Simulation summary

Au3Pt (space group C2/m)
functional: r2SCAN
volume-normalized absorption cross section of a small nanosphere in water (400–700 nm): 21 μm²/μm³
volume-normalized absorption cross section of a small nanosphere in water (700–1350 nm): 4.5 μm²/μm³

CaF11Hf2 (space group Ibam)
functional: r2SCAN
saturation magnetisation μ_0M_s: 0.056 T
spin polarization at the Fermi level: -100 %